Calculated properties

Co in #194, S trapped at a vacancy, FM, S coordinated by 12 Co
functional: RPBE
minimum S-Co distance: 2.53 angstrom
off-centre distance of sulfur from the closest ideal cobalt site (vacated): 0.00 angstrom